Simulation summary

## GeW2O7 [C2/c]
r2SCAN+U+rVV10 results
ρ_calc: 8.52 g/cm^3
decomposition energy (negative if stable): 57 meV/atom

## TaNb2O8 [P-1]
r²SCAN results
enthalpy of formation: -2.79 eV atom⁻¹

## CoPd11Si4 [Pm]
r²SCAN results
mean atomic volume: 14.3 Å³ per atom

## Be2(BO3)F [R32]
HSE06 results
calculated direct band gap: 8.27 eV